First-principles data

crystal & space group & system & theory & result & lab value \\
\hline
WGa$_{2}$PtO$_{6}$ & Cmmm & - & r2SCAN & ρ 9.87 g cm⁻³; signed distance to the hull of all other phases (positive above) 394 meV atom⁻¹; atomisation energy per atom 5.21 eV per atom & - \\
IrK$_{4}$O$_{4}$ & I4/m & - & r2SCAN & ρ 4.19 g cm⁻³; signed distance to the hull of all other phases (positive above) -93 meV atom⁻¹; atomisation energy per atom 3.83 eV per atom & - \\
MoLi$_{2}$O$_{2}$F & Cmc2$_{1}$ & - & r²SCAN+U & ρ 4.58 g cm⁻³; signed distance to the hull of all other phases (positive above) 38 meV atom⁻¹ & - \\
BeK$_{3}$F$_{5}$ & I4/mcm & - & r²SCAN+rVV10 & ρ 2.80 g cm⁻³; signed distance to the hull of all other phases (positive above) -6 meV atom⁻¹; atomisation energy per atom 4.51 eV per atom & - \\
TaCeKRbO$_{5}$ & P4/nmm & - & r2SCAN & ρ 5.63 g cm⁻³; signed distance to the hull of all other phases (positive above) -34 meV atom⁻¹; atomisation energy per atom 6.00 eV per atom & - \\
In$_{3}$KS$_{4}$ & I422 & - & r2SCAN & ρ 4.16 g cm⁻³; signed distance to the hull of all other phases (positive above) 83 meV atom⁻¹; atomisation energy per atom 3.34 eV per atom & - \\
TlHgCa$_{3}$ & P4$_{2}$/mnm & - & r2SCAN & ρ 5.62 g cm⁻³; signed distance to the hull of all other phases (positive above) 33 meV atom⁻¹; atomisation energy per atom 2.23 eV per atom; Fermi-level density of states 0.75 per eV per atom & - \\
PbAs$_{2}$S$_{4}$ & P1 & - & PBE & ρ 3.81 g cm⁻³; signed distance to the hull of all other phases (positive above) 44 meV atom⁻¹; atomisation energy per atom 3.23 eV per atom & PbAs2S4 (sartorite, P21/c): density 5 g/cm³ \\
YCa$_{2}$Ge$_{2}$Si$_{2}$ & P4$_{2}$/nmc & - & r2SCAN & ρ 3.97 g cm⁻³; atomisation energy per atom 4.27 eV per atom; Fermi-level density of states 0.52 per eV per atom & - \\
fluorite-type BaCl$_{2}$ & - & - & r²SCAN+rVV10 & ρ 3.57 g cm⁻³; signed distance to the hull of all other phases (positive above) 15 meV atom⁻¹; atomisation energy per atom 4.63 eV per atom & BaCl2 (Pnma): density 3.87 g/cm³, cohesive energy 304.6 kcal/mol \\
OsNbSb & F-43m & - & r²SCAN+rVV10 & ρ 11.37 g cm⁻³; signed distance to the hull of all other phases (positive above) -121 meV atom⁻¹; atomisation energy per atom 6.43 eV per atom & - \\
Al$_{2}$Fe$_{4}$WSi & P4/mmm & - & r2SCAN & ρ 8.88 g cm⁻³; atomisation energy per atom 4.99 eV per atom; Fermi-level density of states 0.04 per eV per atom & - \\
Fe3VO6 & P1 & - & r²SCAN+U & ρ 4.70 g cm⁻³; signed distance to the hull of all other phases (positive above) 48 meV atom⁻¹ & - \\
Hg$_{4}$S$_{3}$ & C2 & - & r2SCAN & ρ 8.28 g cm⁻³; signed distance to the hull of all other phases (positive above) 14 meV atom⁻¹; atomisation energy per atom 1.72 eV per atom & - \\
Cr$_{3}$Cs$_{2}$S$_{4}$ & Cm & - & r2SCAN & ρ 3.71 g cm⁻³; signed distance to the hull of all other phases (positive above) -20 meV atom⁻¹; atomisation energy per atom 3.74 eV per atom & - \\
FeBaSi & P4/nmm & without spin polarization & r²SCAN+rVV10 & ρ 4.55 g cm⁻³; atomisation energy per atom 4.15 eV per atom; Fermi-level density of states 0.757 per eV per atom & - \\